r²SCAN molecular dynamics gives the recoil ejection of Sb from the surface of uncovered GaSb(110) substrate (1.58 nm² slab at 0 K, outermost Sb with 3 bonds to substrate Ga, launched at 7.927 eV along the outward normal, single run) a kinetic energy of Sb along the surface normal at t = 159.54 fs of 0.98 eV and a kinetic energy of Sb along the surface normal at t = 207.54 fs of 0.70 eV.